Simulation summary

Formula & Symmetry & Functional & Morel–Anderson pseudopotential for 25 meV phonons \\
\hline
CuZnS$_2$ & P$\bar{4}$m2, no. 115 & a calculation of the electrons' pair interaction (RPA screening on LDA's bands, with Morel-Anderson retardation) & 0.11 \\